First-principles data

formula; space group; theory; result
C8H10N2O3; Cc; r2SCAN+rVV10; "Bader volume averaged over C sites 9.4 Å3; Bader volume averaged over H sites 6.2 Å3; Bader volume averaged over O sites 14.7 Å3; Bader volume averaged over N sites 13.2 Å3"
ZrInCuSe3; P2_1/m; r2SCAN; "Bader volume averaged over Cu sites 13.4 Å3; Bader volume averaged over In sites 28.9 Å3; Bader volume averaged over Zr sites 13.5 Å3; Bader volume averaged over Se sites 30.4 Å3"